Calculated properties

r2SCAN meta-GGA gives Sn2Au4Y3Si2 (Immm) an ε_2 at 3 eV excluding the intraband (Drude) term of 17 and an ε_2 at 5 eV excluding the intraband (Drude) term of 6.9.